First-principles data

crystal	symmetry	system	functional	remark	result
NbMnPd₁₄	P4/mmm, no. 123	-	TASK	-	electronic DOS in a window of about ±0.4 eV centered on the Fermi energy 0.855 states/eV per atom; spin polarization near the Fermi level -6.09 %; maximum site-projected spin moment 4.287 μ_B
MnPdP	P31m, no. 157	v_P× (9-fold site), 27-atom simulation cell	SCAN	-	electronic DOS in a window of about ±0.4 eV centered on the Fermi energy 0.520 states/eV per atom; spin polarization near the Fermi level -11.19 %; M_tot per cell 28.95 μ_B; maximum site-projected spin moment 3.407 μ_B
1T-PtSe2	P-3m1	-	OFR2	-	electronic DOS in a window of about ±0.4 eV centered on the Fermi energy 0.236 states/eV per atom
Ta₃W₁₂Mo	C2/m, no. 12	Bi_W (site 5 of 6), 1 of 36 replaced	SOGGA	-	electronic DOS in a window of about ±0.4 eV centered on the Fermi energy 0.426 states/eV per atom
LaZnAl	P4/nmm	In substituting for Al, 1 in 8	DFT-PBEsol	-	electronic DOS in a window of about ±0.4 eV centered on the Fermi energy 0.840 states/eV per atom
GeSi₁₅	R3, no. 146	Al_Si (site 5 of 7), 1 of 30 replaced	HISS+SOC	doubtful	electronic DOS in a window of about ±0.4 eV centered on the Fermi energy 0.119 states/eV per atom
Ag₂AlTe₃	Cc, no. 9	Sb_Te (site 3 of 3), 1 of 18 replaced	DFT-HSE06	doubtful: the cells may differ in a second way, such as a distortion that only some of them made, so their differences needn't come from the stated change	electronic DOS in a window of about ±0.4 eV centered on the Fermi energy 0.241 states/eV per atom
Mo₅Ir₄Rh	P4/mmm, no. 123	-	DFT-HSE06	-	electronic DOS in a window of about ±0.4 eV centered on the Fermi energy 0.397 states/eV per atom
Y2Pt3NiGe4	C222	Gd substituting for Y, 1 in 6	DFT-r2SCAN	-	electronic DOS in a window of about ±0.4 eV centered on the Fermi energy 0.509 states/eV per atom; spin polarization near the Fermi level -1.60 %; M_tot per cell 7.365 μ_B; maximum site-projected spin moment 7.130 μ_B
B11 TiAu	P4/nmm	-	rev-vdW-DF2	-	electronic DOS in a window of about ±0.4 eV centered on the Fermi energy 0.610 states/eV per atom
La₆In₂O	Fm3̄m, no. 225	v_In×, 36-atom simulation cell	HSEsol	-	electronic DOS in a window of about ±0.4 eV centered on the Fermi energy 0.789 states/eV per atom
YIn3N4	Pm-3m	C substituting for N (next to 6 In), 12.5% C	r2SCAN+rVV10	-	electronic DOS in a window of about ±0.4 eV centered on the Fermi energy 0.317 states/eV per atom
VFe₄Al₃	P4/mmm, no. 123	Va_Fe× (8-fold site), 32-atom simulation cell	BEEF-vdW	-	electronic DOS in a window of about ±0.4 eV centered on the Fermi energy 0.768 states/eV per atom; spin polarization near the Fermi level -39.89 %; maximum site-projected spin moment 1.233 μ_B
YbCu₂	P6₃/mmc, no. 194	-	DFT (LDA)	-	electronic DOS in a window of about ±0.4 eV centered on the Fermi energy 0.482 states/eV per atom
W3SnS4Se4	Pm	Cl substituting for S (site 1 of 4), 1 in 8	HSE06+D3(BJ)	-	electronic DOS in a window of about ±0.4 eV centered on the Fermi energy 0.150 states/eV per atom
La6Rh10Pt2Ga3As9	P2	far pair	DFT-r2SCAN	-	electronic DOS in a window of about ±0.4 eV centered on the Fermi energy 0.635 states/eV per atom
BaMg₆Zn₄	P6̄m2, no. 187	Sn_Zn (8-fold site), 1 of 12 replaced	HISS	-	electronic DOS in a window of about ±0.4 eV centered on the Fermi energy 0.318 states/eV per atom
Ru₃PtNi₃Ge₄	P3m1, no. 156	Pt_Ni× (site 2 of 3), 33-atom simulation cell	HSE12s	-	electronic DOS in a window of about ±0.4 eV centered on the Fermi energy 0.490 states/eV per atom
lautite (CuAsS)	-	N_S, 1 of 8 replaced	DFT-HSE06	-	electronic DOS in a window of about ±0.4 eV centered on the Fermi energy 0.136 states/eV per atom
Mg₂TiIn₃S₈	R3̄m, no. 166	-	DFT-PBEsol	-	electronic DOS in a window of about ±0.4 eV centered on the Fermi energy 0.274 states/eV per atom; spin polarization near the Fermi level 69.15 %; maximum site-projected spin moment 0.689 μ_B
W₃VS₅Se₃	Pm, no. 6	Va_Se× (site 1 of 3), 24-atom simulation cell	rev-vdW-DF2	-	electronic DOS in a window of about ±0.4 eV centered on the Fermi energy 0.337 states/eV per atom
Hf₃Zr₄N₇	R3, no. 146	C_N (site 2 of 3), 1 of 14 replaced	r2SCAN+rVV10	-	electronic DOS in a window of about ±0.4 eV centered on the Fermi energy 0.311 states/eV per atom
Hf2TaNb3C6	P-3m1	neutral Nb vacancy (site 2 of 2), 48-atom cell	vdW-DF-C09	-	electronic DOS in a window of about ±0.4 eV centered on the Fermi energy 0.290 states/eV per atom
cubic Laves phase ytterbium dialuminide	-	Oᵢ×, 24-atom simulation cell	DFT-PBEsol	doubtful: the average over energy may be far from the value at the Fermi level itself, and can even change the other way	electronic DOS in a window of about ±0.4 eV centered on the Fermi energy 2.987 states/eV per atom